First-principles data

crystal, symmetry, method, lowest ω_opt(Γ) (< 0 if imaginary) [cm-1]
intermetallic La9Ga4, I4/m, DFT-PBEsol, 33.44